{"compound": "diffusion of the Mo self-interstitial along the coincidence interface of tetragonal MoSi2(110) with N-terminated TiN(111)", "system": "domain-matched at 4:9 surface unit cells, 0.1° twist, TiN carrying strains of 0.9% and 0.6%", "method": "DFT-r2SCAN", "remark": "this method missed its lab check; an idealized interface", "segregation energy from the same defect in bulk MoSi2 (negative if bound) [eV]": -7.95}